When an ordered alloy with scandium at a site fraction x = 1/8 on the indium sublattice of InP (indium phosphide) (F-43m) (In7ScP8 (F-43m), uncharged cell) is calculated with DFT (PBEsol), the average lattice parameter a referred to the host unit cell is 5.882 Å.
When wurtzite GaN with Y on 8.33% of the cation sites ((0001) film at +3% biaxial strain, one quasi-random Ga44Y4N48 cell) is calculated with DFT (r2SCAN) (remark: not checked against measurements), the static relative permittivity ε_r normal to c at constant strain is 11.30 and the ε_33^S (static) is 12.31.
When a Fe_i center in sapphire (Al2O3) (charge +3, spin 1/2, about Ci symmetry, nucleus: Al with 6 O at 1.80 to 1.97 Å and 1 Fe at 2.27 Å, 2.27 Å from the atom with the most spin, mean of 2 alike) is calculated with hybrid DFT (HSE06) (remark: the isotropic part lacks core polarization), the ²⁷Al Fermi contact coupling A_iso is -3.07 MHz and the axial hyperfine coupling constant b of ²⁷Al with A∥ = a + 2b is 1.41 MHz.
When a He_i center in fcc Cu (at the energy minimum of the migration path) is calculated with DFT (PBEsol) (remark: this method missed its lab check), the Ω_rel is 10.1 Å3.
When slip along [110] on the (001) plane of RhSi (rhodium silicide) (P213) (interlayer distance across the slip plane: 1.43 Å) is calculated with RPBE on r2SCAN geometries (remark: not checked against measurements), the γ_usf with in-plane atomic positions held fixed and relaxation along the plane normal is 1885 mJ/m².
We ran LAK + Landauer transport on the Σ37 (750)[001] symmetric tilt grain boundary in fcc Al (remark: the same calculation in r2SCAN missed its lab check) and found that its areal resistance is 0.389 fΩ m², its mean electron reflection probability is 34.5 % and its Landauer conductance per unit area is 0.8865 ×10¹⁵ S/m².
When the gas-phase dissociation Mg(NMe2)(OH)⁻ → Mg(OH) + NMe2⁻ is calculated with ωB97M-V//ωB97X-D3(BJ) (remark: not checked against measurements), the energy of dissociation at 0 K is 2.72 eV.
When an Ga3≡N• dangling bond near the Al2O3/Al0.25Ga0.75N(0001) interface (1.2 Å from the Al2O3/N-face Al0.25Ga0.75N(000-1) interface (interface 2), on the Al0.25Ga0.75N side) is calculated with TASK (remark: one site in one model; the same calculation in HSE06 failed its lab check on Si and SiC), the thermodynamic charge transition level ε(0/-1) referenced to the Al0.25Ga0.75N valence band maximum is 0.96 eV.
When the seventh intermediate in the aqueous cleavage of the Si-O bond of Si(NH2)2(OH)-OSiH3 (a cluster model of silicon oxynitride) by water (helped by H3PO4) (3 further explicit waters, etchant at 1 mol/L, associative path; at this point: adduct) is calculated with B3LYP-D4/C-PCM, the Si-O bond distance (bond to the leaving group) is 1.798 Å.
We ran HSE06 on r2SCAN+rVV10 geometries on an R-type MoSe2/WSe2 heterobilayer (MoSe2 on top) with AbA BcB stacking (sites lettered from the bottom, anions in capitals, strained to a common lattice, in an applied vertical field D/ε0, positive upward, atoms held fixed, steps are vacuum above minus below, without the applied field's own drop) (remark: not checked against measurements) and found that its dipole potential step at E_ext = -2 V/nm is -2277.9 mV, its dipole potential step at E_ext = 0 V/nm is -73.3 mV and its dipole potential step at E_ext = 2 V/nm is 2130.9 mV.
We ran r2SCAN-D4//ωB97X-D3(BJ) on the gas-phase dissociative electron attachment e⁻ + FeCpMe(CO) → FeCp(CO) + CH3⁻ (remark: not checked against measurements) and found that its E_th (thermochemical, 0 K) is 2.00 eV.
When the reaction Rh(EtCp)(chd)* + O* → Rh(cyclo[CH2CHCHCHCHCH])(EtCp)* + OH* on Rh(211) (chd: 1,3-cyclohexadiene) is calculated with rev-vdW-DF2 (remark: this method missed its lab check; the barrier may be too low, as DFT didn't follow the whole path; a much lower path may exist), the reaction barrier referenced to the separately adsorbed reactants is 1.76 eV.
When the removal of one surface atom as Ni(g) on initially bare NiAl(110), after adsorbing 13.0 S per nm² (0.92 nm² cell) is calculated with r2SCAN+rVV10 (remark: not checked against measurements; a rebuilt layer, which a real surface needn't reach; an upper bound; r2SCAN+rVV10's magnetism here may be an artefact), the energy of removal at the most favourable site found, using surface ligands where any are needed is 5.08 eV.
When a C atom (in C5H5Ru; bonded to H, 2 C and Ru; one of 5 alike) of the adsorbed product of the step RuCp2 → Ru(C5H5)* + C5H5* on adsorbate-free Pt (111) facet (at a coverage of 0.94/nm²) is calculated with PBEsol ΔSCF on r2SCAN+rVV10 geometries (remark: not checked against measurements; the program warned about the relaxation's electronic state; the product may have lower forms), the C 1s XPS chemical shift vs. C bonded to H, 2 C and Ru in RuCp2 vapor with the work function of the adsorbate-free surface added is 0.10 eV.
We ran RPBE//rev-vdW-DF2 on a (103)-oriented intermetallic ZrAl3 surface (I4/mmm) (outer planes as cut: Al/Zr/Al/Zr at depths of 0.0/0.4/0.8/1.3 Å, axes: 4.0 × 4.0 × 17.3 Å) (remark: not checked against measurements) and found that its WF is 3.8 eV. In the lab, ZrAl3 (phase not stated) shows a work function of 3.31 eV (1400 K, approximate).
When the hcp Ru(0001) / about 10 Å of melt-quenched W2N / hcp Ru(0001) junction (ground state among 3 small samples only, first-named layer at the bottom, close-packed rows parallel across the stack) is calculated with DFT (r2SCAN) (remark: a learned potential made the glass), the Q_Bader/A of the lower Ru is -1.6 e/nm², the net Bader charge of the W2N normalised by interface area is 4.3 e/nm² and the net charge per unit area of the top Ru from Bader analysis is -2.7 e/nm².